{"compound": "uncovered (111) face of iridium", "system": "Cl atom (in Cl3MoO; bonded to Mo, and to Ir of the surface; Cl-Mo 2.51 Å, Cl-surface Ir 2.40 Å) of reacted MoOCl4 (split into Cl3MoO (on Ir) and Cl (on Ir)), coverage 0.98 per nm²", "method": "RPBE ΔSCF on r2SCAN+rVV10 geometries", "remark": "its lab check passed, but had no case like this; other products may be lower", "Cl 2p3/2 core-level binding energy relative to E_F (calibrated against one experimental peak) [eV]": 198.27}
{"compound": "bare Cu(111)", "system": "Cl atom (bonded to 3 Cu of the surface; one of 3 alike) of reacted SbCl3 (split into Sb (on Cu) and 3 × Cl (on Cu)), coverage 1.14 per nm²", "method": "RPBE ΔSCF on r2SCAN+rVV10 geometries", "remark": "its lab check passed, but had no case like this; other products may be lower", "Cl 2p3/2 core-level binding energy relative to E_F (calibrated against one experimental peak) [eV]": 198.39}
{"compound": "clean Si(100)-p(2×2) with buckled dimers", "system": "Cl atom (bonded to Zr, and to Si of the surface; one of 2 alike) of intact adsorbed ZrCl4, coverage 0.85 per nm²", "method": "PBEsol ΔSCF on r2SCAN+rVV10 geometries", "remark": "its lab check passed, but had no case like this; partly dissociated, with a bond stretched by over 18%; at best metastable, as a reacted form is lower", "Cl 2p3/2 core-electron binding energy (CEBE) from the adsorbate-free substrate's vacuum level on a scale anchored to one measured line [eV]": 204.67}
{"compound": "β-Si3N4(0001) with 6.0 Cl and 6.0 NH per nm²", "system": "surface Cl atom (bonded to Si; level with the surface's top heavy atom; one of 9 alike)", "method": "r2SCAN ΔSCF on r2SCAN+rVV10 geometries", "remark": "its lab check passed, but had no case like this", "vacuum-referenced Cl 2p3/2 core-level binding energy calibrated against one experimental peak [eV]": 205.13}
{"compound": "bare Ru(0001)", "system": "Cl atom (bonded to Mo) of intact adsorbed MoCl5, coverage 0.99 per nm²", "method": "PBEsol ΔSCF on r2SCAN+rVV10 geometries", "remark": "its lab check passed, but had no case like this; a charge-transfer final state, so the main line may lie higher", "Cl 2p3/2 core-level binding energy relative to E_F (calibrated against one experimental peak) [eV]": 197.38}
{"compound": "clean (-111) face of ZrO2 in the monoclinic phase", "system": "Cl atom (bonded to Hf, and to Zr of the surface; one of 2 alike) of intact adsorbed HfCl4, coverage 0.75 per nm²", "method": "PBEsol ΔSCF on r2SCAN+rVV10 geometries", "remark": "its lab check passed, but had no case like this; partly dissociated, with a bond stretched by over 18%", "Cl 2p3/2 core-electron binding energy (CEBE) from the adsorbate-free substrate's vacuum level on a scale anchored to one measured line [eV]": 203.59}
{"compound": "Si0.5Ge0.5(100)-2×1 with 1 ML of H (one on every dimer atom)", "system": "Cl atom (in Cl3Hf; bonded to Hf; one of 3 alike) of the adsorbed product of the step Si-H* + HfCl4 → Si-HfCl3* + HCl, coverage 0.82 per nm²", "method": "r2SCAN ΔSCF on r2SCAN+rVV10 geometries", "remark": "its lab check passed, but had no case like this; one random arrangement of the alloy; the product may have lower forms", "Cl 2p3/2 core-electron binding energy (CEBE) from the adsorbate-free substrate's vacuum level on a scale anchored to one measured line [eV]": 204.32}
{"compound": "hydroxylated m-HfO2(-111) slab with 2.3 singly coordinated and 2.3 bridge-bonded OH groups per nm² of surface", "system": "Cl atom (in Cl3Ti; bonded to Ti, and to Hf of the surface; one of 2 alike) of the adsorbed product of the step O-H* + TiCl4 → O-TiCl3* + HCl, coverage 0.76 per nm²", "method": "PBEsol ΔSCF on r2SCAN+rVV10 geometries", "remark": "its lab check passed, but had no case like this; the product may have lower forms", "Cl 2p3/2 core-electron binding energy (CEBE) from the adsorbate-free substrate's vacuum level on a scale anchored to one measured line [eV]": 203.93}
{"compound": "bare NiSi(010), in the setting Pnma, whose b is the shortest axis", "system": "Cl atom (bonded to Si of the surface; Cl-surface Si 2.18 Å) of reacted GeCl4 (split into Cl3Ge (on Ni and Si) and Cl (on Si)), coverage 0.89 per nm²", "method": "RPBE ΔSCF on r2SCAN+rVV10 geometries", "remark": "its lab check passed, but had no case like this; the thin slab distorts; the surface is metastable, as it has a lower form; other products may be lower", "Cl 2p3/2 core-level binding energy relative to E_F (calibrated against one experimental peak) [eV]": 199.03}
{"compound": "uncovered (110) face of molybdenum", "system": "Cl atom (bonded to 3 Mo of the surface) of the adsorbed product of the step TiCl4 → TiCl3* + Cl*, coverage 0.89 per nm²", "method": "RPBE ΔSCF on r2SCAN+rVV10 geometries", "remark": "its lab check passed, but had no case like this; the product may have lower forms", "Cl 2p3/2 core-level binding energy relative to E_F (calibrated against one experimental peak) [eV]": 199.41}
{"compound": "bare, unpassivated (110) NiAl", "system": "Cl atom (bonded to Al and 2 Ni of the surface) of reacted SnCl4 (split into Cl3Sn (on Al and Ni) and Cl (on Al and Ni)), coverage 1.08 per nm²", "method": "RPBE ΔSCF on r2SCAN+rVV10 geometries", "remark": "its lab check passed, but had no case like this; other products may be lower", "Cl 2p3/2 core-level binding energy relative to E_F (calibrated against one experimental peak) [eV]": 198.91}
{"compound": "(101) surface of α-cristobalite SiO2 with a single-silanol density of 4.9 nm⁻²", "system": "Cl atom (in Cl2OV; bonded to V; one of 2 alike) of the adsorbed product of the step O-H* + VOCl3 → O-VOCl2* + HCl, coverage 0.61 per nm²", "method": "r2SCAN ΔSCF on r2SCAN+rVV10 geometries", "remark": "its lab check passed, but had no case like this; the product may have lower forms", "Cl 2p3/2 core-electron binding energy (CEBE) from the adsorbate-free substrate's vacuum level on a scale anchored to one measured line [eV]": 205.55}